DFT results

We ran DFT (r2SCAN) on InGaZnO4 (R3m) (+1.5% biaxial strain in the (10-10) plane, other dimensions held) and found that its energy relative to the unstrained cell is 6.009 meV/atom and its mean in-plane stress, positive in tension is 5.573 GPa.

We ran DFT (r2SCAN) on Rh4ZrY3 (#123) (biaxial ε∥ = +1%, (001) plane) (remark: doubtful) and found that its energy relative to the unstrained cell is 2.814 meV/atom.

We ran optPBE-vdW on Cu4ZnHgSn2Se6Te2 (Cm) (+3% uniaxial strain along [010], other dimensions held) and found that its energy relative to the unstrained cell is 5.281 meV/atom and its uniaxial stress, positive in tension is 2.151 GPa.

We ran MACE-MPA-0 (machine-learned potential) on Ni3Pt4Co3Mn2 (#10) (biaxial ε∥ = +3%, (001) plane) and found that its energy relative to the unstrained cell is 13.83 meV/atom and its mean in-plane stress, positive in tension is 4.893 GPa.

When HgCl2 (Pnma) (+4.5% biaxial strain in the (100) plane, other dimensions held) is calculated with r²SCAN+D3(BJ), the energy relative to the unstrained cell is 8.862 meV/atom and the mean in-plane stress, positive in tension is 1.195 GPa.

When NaB6C (#38) (biaxial ε∥ = +1%, (001) plane) is calculated with DFT (PBEsol), the energy relative to the unstrained cell is 2.145 meV/atom and the mean in-plane stress, positive in tension is 4.389 GPa.

When zinc-blende InSb (biaxial ε∥ = -0.8%, (110) plane) is calculated with PET-MAD-S 1.6 (machine-learned potential), the energy relative to the unstrained cell is 1.117 meV/atom and the mean in-plane stress, positive in tension is -0.671 GPa.

When AlSrGeH (#156) (under biaxial strain of +2% in the (10-10) plane, other dimensions fixed) is calculated with SevenNet-0 (machine-learned potential), the energy relative to the unstrained cell is 4.258 meV/atom and the mean in-plane stress, positive in tension is 1.622 GPa.

When Bi2CN2O2 (P-3m1) (+1.2% biaxial strain in the (10-10) plane) is calculated with DFT (PBEsol), the energy relative to the unstrained cell is 1.875 meV/atom and the mean in-plane stress, positive in tension is 1.758 GPa.

When pyrite-type SiN2 (uniaxially strained by +1.2% along [001]) is calculated with DFT (r2SCAN), the energy relative to the unstrained cell is 2.177 meV/atom and the uniaxial stress, positive in tension is 8.297 GPa.

We ran MACE-MPA-0 (machine-learned potential) on BaTi2O5 (Pnma) (-0.75% biaxial strain in the (100) plane) and found that its energy relative to the unstrained cell is -0.952 meV/atom and its mean in-plane stress, positive in tension is 0.069 GPa.

We ran DFT (r2SCAN) on PbSrGe2O6 (#225) (uniaxially strained by -1.5% along [111]) and found that its energy relative to the unstrained cell is 3.229 meV/atom and its uniaxial stress, positive in tension is -5.846 GPa.

We ran MACE-MPA-0 (machine-learned potential) on PdSe2 (Pa-3) (+1% uniaxial strain along [010]) and found that its energy relative to the unstrained cell is 0.316 meV/atom and its uniaxial stress, positive in tension is 0.498 GPa.

We ran optPBE-vdW on HfSn2TiS8 (C2/m) (+1.2% biaxial strain in the (001) plane) and found that its energy relative to the unstrained cell is 1.718 meV/atom and its mean in-plane stress, positive in tension is 1.080 GPa.

When BiScO3 (#9) (uniaxially strained by -0.75% along [001]) is calculated with MACE-MPA-0+D3(BJ) (machine-learned potential), the energy relative to the unstrained cell is 0.413 meV/atom and the uniaxial stress, positive in tension is -1.263 GPa.

We ran DFT (PBEsol) on CoMnCaBaO5 (#139) (uniaxially strained by +1% along [001]) (remark: doubtful) and found that its energy relative to the unstrained cell is 0.562 meV/atom and its uniaxial stress, positive in tension is 1.619 GPa.